First-principles data

crystal & space group & case & method & remark & surface energy [J/m2] \\
\hline
Be4CdS3Se2(11-20) surface & R3m & 3.6 Å thick & MACE-MPA-0 (machine-learned potential) & - & 0.28 \\
SnSrP(100) surface & P4/nmm & 10.8 Å thick & DFT (r2SCAN) & doubtful: it includes the strain energy of another functional's geometry & 0.74 \\